Simulation summary

At the r2SCAN+rVV10 level, a surface Hf atom (bonded to 7 O; 1.5 Å below the surface's top heavy atom; one of 4 alike) of hydroxylated m-HfO₂(001) at a bridging OH coverage of 7.6 nm⁻² shows a d_min(Hf–O) of 2.01 Å and a maximum bond distance r_max(Hf–O) of 2.27 Å.